formula  case  functional  remark  core-level Zn 2p binding-energy shift (relative to its element's mean in the defect-free film) [eV]
amorphous InGaZnO4  Zn atom (neighbours O at 1.96, 1.98, 2.06, 2.16 and 2.27 Å; nearest metal Ga at 2.95 Å; 2.64 Å from the defect) at interstitial H (charge +1; as a hydroxyl; nearest metals Ga at 2.3 Å, Zn at 2.6 Å, In at 2.8 Å, In at 2.9 Å and In at 3.0 Å)  LAK ΔSCF on r2SCAN geometries  not checked against measurements; a learned potential made the glass; includes a lasting rearrangement of the glass; without the cell's charged background, about 0.2 eV higher per unit of positive charge  -0.27